formula, space group, method, remark, net magnetization [μ_B/atom]
GaCrTeO₆, No. 102, r²SCAN+rVV10, -, 0.00
K₂Sn(SeO₄)₂, No. 166, r²SCAN, -, 0.00
strontium zirconium nitride Sr₄ZrN₄, No. 2, HSE06, -, 0.00
Cu₂GaBSe₄, No. 82, r²SCAN, -, 0.00
La₅V₃O₇S₆, No. 59, r²SCAN, the magnetic order is undecided, 0.19
lanthanum bismuth telluride La₃BiTe₂, No. 65, r²SCAN, -, 0.00
rubidium lithium cerium oxide RbLiCeO₃, No. 63, r²SCAN, -, 0.00
Sr3CuAu2, Pnma, r²SCAN, -, 0.00
titanium indium carbide Ti₄InC₂, No. 63, r²SCAN, the magnetic order is undecided, 0.00
LiGeSbTe₃, No. 156, r²SCAN+rVV10, -, 0.00
PuNiGa, P-62m, r²SCAN, -, 0.00
NdCu4Al8, I4/mmm, r²SCAN, 4f moments left out, 0.00